At the optB88-vdW//r²SCAN+rVV10 level, the reaction Hhfac → hfac* + H* (by O-H scission, with the H going to the surface's N; Hhfac = hexafluoroacetylacetone (enol)) on clean TiN(100) (supercell area of 1.16 nm²) (remark: r2SCAN+rVV10 missed its lab check on barriers) shows a transition-state energy relative to the adsorbed state of 0.76 eV and a ΔE$_{TS}$ (vs. separated reactants) of -2.27 eV.
At the optB88-vdW//r²SCAN+rVV10 level, the reaction N-H* + PH2(tBu) → N-PH(tBu)* + H2 (PH2(tBu) = (tert-butyl)phosphine) on a-Si$_3$N$_4$ with 4.3 NH$_2$/nm² and 4.3 NH/nm² (supercell area of 1.16 nm²) (remark: r2SCAN+rVV10 missed its lab check on barriers; its edge-sharing tetrahedra may be unusually reactive; one patch of a glass that a learned potential made; the slab has a lower form) shows a transition-state energy relative to the adsorbed state of 2.27 eV and a ΔE$_{TS}$ (vs. separated reactants) of 1.64 eV.
At the r²SCAN+rVV10 level, the reaction Ru(acac)2(CO)2 → Ru(acac)2(CO)* + CO (Ru(acac)2(CO)2 = bis(acetylacetonato)dicarbonylruthenium) on methylated amorphous SiO2 (a model of SiOCH), with 2.8 Si-CH3 and 1.4 OH per nm² (1.45 nm² cell) (remark: this method missed its lab check on barriers; one patch of a glass that a learned potential made; the slab may have a lower form) shows a transition-state energy relative to the adsorbed state of 1.88 eV and a ΔE$_{TS}$ (vs. separated reactants) of 0.80 eV.
According to RPBE//r²SCAN+rVV10, the etch step (*Si)(*SiH)SiCl2 + HCl(g) → (*Si)SiCl3 + *SiH2 (HCl breaking the Si-Si chain bond; once the site has reacted with 1 HCl) on Si(110) with a monolayer of H (one on each outermost Si atom) (in-plane cell area of 1.25 nm²) (remark: r2SCAN+rVV10 missed its lab check on barriers) has a ΔE‡ relative to the adsorbed reactants of 1.83 eV, a transition state energy E$_{TS}$ referenced to the free reactants of 1.86 eV and a backward barrier of 0.83 eV.